Simulation summary

RPBE//rev-vdW-DF2 run on reaction Al(CH3CH(CH2)CH3)3* + Ti(N(CH3)2)2Cl2* → Al(CH3CH(CH2)CH3)3Cl* + Ti(N(CH3)2)2Cl* on Al-terminated Al3Ti(110) (remark: this method puts whole depositions too far uphill) finished: ΔEr (each adsorbed species calculated separately) = -0.46 eV
PBEsol (partly with r²SCAN force constants) + T-matrix and Boltzmann transport run on 4H-SiC, N on the C site, 4H polytype, C(h) site, q = +1, no phonon-carrier scattering, defect concentration 1×10²⁰ cm⁻³, directionally averaged (remark: the same calculation in r2SCAN missed its lab check on dopants that give free carriers; the defect's scattering is probably a little low) finished: κ_lat at 300 K with boundary scattering (L = 20 nm) = 30.9 W/mK, κ_lat at 300 K with boundary scattering (L = 100 nm) = 88.5 W/mK, κ_lat at 300 K with boundary scattering (L = 1000 nm) = 221 W/mK
ωB97X-D3(BJ) run on gas-phase protolysis WH2Cp2 + HCl → WH2CpCl + CpH finished: entropy of activation at 298 K with respect to the free reactants (singlet channel, 1 bar standard state) = -139.6 J/(mol K), zero-point energy correction to the activation enthalpy from separated reactants (singlet pathway) = 14.0 kJ/mol
transition-state theory on r²SCAN+rVV10 run on amorphous SiO₂ dried to 1.4 free OH per nm², with strained Si atoms exposed, reaction Hf(NEtMe)4 → Hf(NEtMe)3* + NEtMe* (with further changes of bonds, opening one of the surface's Si-O bonds; Hf(NEtMe)4 = tetrakis(ethylmethylamido)hafnium), 1.45 nm² periodic slab, gas held at 10 Pa (remark: this method missed its lab check on sticking probabilities; a higher saddle may lie on the way; an upper limit; no saddle was found; one patch of a glass that a learned potential made; the slab has a lower form) finished: log10 of the reactive sticking coefficient at 250 °C = 0.0
rev-vdW-DF2 run on reaction Rh(cod)Cp(g) + 1/2 CH3OH(g) → Rh(s) + cod(g) + CpH(g) + 1/2 HCHO(g), cod: 1,5-cyclooctadiene (remark: this method missed its lab check, putting depositions too far uphill) finished: reaction energy (electronic) = 0.84 eV, free energy change of the reaction at 200 °C, 1 bar of each gas = -0.14 eV, free energy change of the reaction at 300 °C, 1 bar of each gas = -0.33 eV, free energy change of the reaction at 400 °C, 1 bar of each gas = -0.52 eV
HSE06 ΔSCF on r²SCAN+rVV10 geometries run on bare wurtzite ZnO(10-10), Cl atom (bonded to 2 Zn of the surface) of the adsorbed product of the step HfCl4 → HfCl3* + Cl*, coverage 0.75 per nm² (remark: its lab check passed, but had no case like this; the product may have lower forms) finished: Cl 2p3/2 binding energy (referenced to the vacuum level of the adsorbate-free surface, calibrated to one measured line) = 203.50 eV
r²SCAN+rVV10 run on initially bare β-Si₃N₄(101̄0) surface after substitution of 3 F for each of 6.0 N atoms per nm², 1.32 nm² supercell (remark: a rebuilt layer, which a real surface needn't reach; from a provisional projection) finished: bond-averaged F-Si ICOHP for added F atoms with Si coordination number 1 = -9.18 eV, mean fluorine–silicon bond order (ICOBI) for added fluorine bound to 1 Si = 0.69
optB88-vdW//rev-vdW-DF2 run on the reaction H2* → 2 H* on Mo(110) precovered with 2.3 C6H6 per nm², 1.75 nm² cell (remark: not checked against measurements) finished: ΔEr (each adsorbed species calculated separately) = -0.92 eV